Simulation summary

[GGA-PBEsol] ZrVMo2 [P2/m]: volume = 16.0 Å³/atom